compound, symmetry, system, functional, remark, result
α-quartz-type BeF2, -, -, PBEsol, -, calculated lowest direct band-gap energy E_dir 8.494 eV
Cu2OSe, P-4m2, "H substituting for O, under -1.6% of biaxial strain in the (001) plane (on the ordered crystal's own axes), 12.5% H", PBE, -, mean density of states in a window of roughly ±0.4 eV centred on E_F 0.390 states/eV per atom
Hf2S2SeTe, P3m1, "Sc substituting for Hf (3-fold site), 25% Sc", r2SCAN+D3(BJ), "doubtful: the average over energy may be far from the value at the Fermi level itself, and can even change the other way", mean density of states in a window of roughly ±0.4 eV centred on E_F 0.131 states/eV per atom
Co1 Ni1 O3, "R-3, rhombohedral", -, PBEsol, -, lattice constant a 4.782 Å; c-axis length 13.00 Å
ordered RbBr0.5I0.5, "P4/mmm, tetragonal", "neutral Br_I defect, 32-atom cell", PBEsol, -, calculated largest energy gap near the Fermi level 3.888 eV; calculated E_LUMO − E_HOMO 3.888 eV
Au1 Pd3 Sn2, "P-3m1, trigonal", "neutral V_Au defect, 36-atom cell", PBEsol, -, mean density of states in a window of roughly ±0.4 eV centred on E_F 0.367 states/eV per atom
rock-salt YBi (001), "Fm-3m, cubic", 15.8 Å film, revPBE, -, vacuum work function 3.85 eV
NbMoSe4, Pmma, "sheet, 3 layers", PBE+rVV10L, -, mean density of states in a window of roughly ±0.2 eV centred on E_F 0.629 states/eV per atom
SiGe, Pmma, -, PBE, -, lattice constant a 3.974 Å; length of lattice vector b 3.964 Å; c-axis length 11.22 Å
Se1 Te1 W1, "P63mc, hexagonal", "vanadium-on-tungsten substitution, under -1.5% of biaxial strain in the (0001) plane, 1 in 8", PBE+D3(BJ), -, lattice constant a 3.336 Å; c-axis length 13.19 Å; average nearest-neighbor distance at the 6-coordinate dopant site 2.571 Å; volume change per atom -0.980 %
Al1 As1 In2 P2, "P3m1, trigonal", -, PET-OMAD-S (machine-learned potential), -, single-crystal elastic constant C44 26.15 GPa
Li2 O6 W1 Zr1, "R3, rhombohedral", "N_O defect (site 1 of 2), 16.7% N", PBEsol, -, total magnetic moment per cell 1 Bohr magnetons; highest spin magnetic moment among all atomic sites 0.252 Bohr magnetons